## Ta3InB2 in P6_3/mmc, No. 194, neutral In vacancy (V(In)), periodic cell with 36 atoms
r2SCAN results
electronic density of states near the Fermi level (within about 0.4 eV): 0.388 states/eV per atom